a regular Ga-O bond near the interface of SiO2 on the polar faces of GaN, 0.0 Å into the GaN from interface 1, the Ga face, (0001), of GaN against SiO2, total charge 0, reaction: Ga-O + H2O → Ga-OH + H-O
functional: hybrid DFT (HSE06)
remark: one path at one site in one model; not checked against measurements
forward reaction barrier: 0.14 eV

dangling bond on an O atom bonded to three Hf, near the interface between amorphous HfO2 and 1L MoS2, 1.8 Å into the amorphous HfO2 from interface 1, total charge 0, reaction: O-H → bare O + H on a nearby anion
functional: HISS
remark: one path at one site in one model; not checked against measurements
forward reaction barrier: 0.71 eV
reverse barrier: 1.19 eV
energy of reaction (final minus initial state): -0.48 eV

vacant O site near the interface of SiO2 on 4H-SiC (0001) and (000-1), 3.5 Å into the amorphous SiO2 from interface 1, the Si face, (0001), of 4H-SiC against SiO2, total charge 0, reaction: Si-Si + NH3 → Si-NH2 + H-Si
functional: hybrid DFT (HSE06)
remark: one path at one site in one model; the bonds that change differ from those named; more than one step, with one saddle converged; not checked against measurements
forward reaction barrier: 3.77 eV
reverse barrier: 4.14 eV

O vacancy near the amorphous Al2O3/amorphous SiO2 interface, 0.9 Å into the amorphous SiO2 from interface 1, total charge 0, reaction: Si-Si + HF → Si-F + H-Si
functional: DFT (r2SCAN)
remark: one path at one site in one model; not checked against measurements
forward reaction barrier: 1.82 eV
reverse barrier: 1.87 eV
energy of reaction (final minus initial state): -0.05 eV